DFT results

Task: estimate the r2SCAN+rVV10 result for the C12H10Cl3N2Sb(1-10) surface (P-1, triclinic) (H-terminated, with Cl beneath).
Answer: surface energy 0.15 J/m²

Task: estimate the r2SCAN result for the Ca2FeN2(20-1) surface (C2/m, monoclinic) (Ca-terminated, with CaN2 beneath, from the bulk band edges).
Answer: ionization potential 2.13 eV

Q: What does r2SCAN with HSE06 band edges give for a Li interstitial in ZrP2O7 (Pnnm, orthorhombic) (remark: further charges may be stable; The perfect crystal gains by a distortion that a defect or a carrier set off in another calculation, so it is probably unstable at 0 K, and these numbers are for the undistorted form)?
A: The transition level above valence band (+1/0) is 4.63 eV and the transition level below conduction band (+1/0) is 1.44 eV.

Task: estimate the r2SCAN+rVV10 result for the (0001) surface of MoTe2 (P-6m2) (ending in Te over Mo).
Answer: cleavage energy 14.6 meV/Å² and tensile surface stress averaged over directions 0.0 N/m

Q: What does r2SCAN+rVV10 with HSE06 band edges give for a vacancy on the Mg sublattice in MgZnSe2 (R3m, rhombohedral) (defect formation energy minimized over growth conditions)?
A: The formation energy with Fermi level at valence band top (charge +3) is 1.31 eV, the formation energy with Fermi level at valence band top (charge +2) is 1.28 eV, the formation energy with Fermi level at valence band top (charge 0) is 2.52 eV, the formation energy with Fermi level at valence band top (charge -1) is 2.94 eV and the formation energy with Fermi level at valence band top (charge -2) is 4.54 eV.

Task: estimate the r2SCAN result for the (100) surface of Na5WO4N (Cmc21) (ending in 2 Na over 2 O).
Answer: filled surface states above valence top 0.12 eV and tensile surface stress averaged over directions 0.0 N/m

Q: What does r2SCAN give for the LuFe2Si2(001) surface (I4/mmm, tetragonal) (Si-terminated, with 2 Fe beneath and, on the other side, Lu-terminated, with Si beneath)?
A: The mean surface energy is 2.08 J/m² and the mean tensile surface stress averaged over directions is 0.4 N/m.

Q: What does r2SCAN+U give for the Ca3NiMnO6(02-21) surface (R-3c, rhombohedral) (terminated by O (out of CaNiO2), with O and Ca beneath, from the bulk band edges)?
A: The ionization potential is 5.47 eV.